DFT results

Within HSE06 ΔSCF on r2SCAN+rVV10 geometries, a Ta atom (bonded to H and 5 Cl) of intact adsorbed TaCl5 on Si0.5Ge0.5(100)-(2×1), with one H on each dimer atom (coverage 0.82 per nm²) (remark: not checked against measurements; one random arrangement of the alloy; less sure, as electrons probably drifted into a level that the hole pulls down; less sure for a transition metal in a compound) is found to have a Ta 4f7/2 chemical shift referenced to the tantalum atom bonded to 5 Cl in the free TaCl₅ molecule of -2.34 eV.